Simulation summary

Calculations on GaNaSSe (space group Cc) with r2SCAN+rVV10 yield an n-type DOS effective mass of 0.27 m₀, an effective density of states in the conduction band at 300 K of 3.5e+18 cm^-3, an energy offset of the second conduction band from the first of 1.06 eV, an effective hole mass of 0.74 m₀, a density-of-states mass m$_{d}$* for holes of 0.78 m₀ and an effective valence band density of states (300 K) of 1.7e+19 cm^-3.